First-principles data

Q: What does r2SCAN+rVV10 give for Cs2Cu3Au3S4 [P-1]?
A: The rigidity modulus is 9 GPa and the E-modulus is 24 GPa.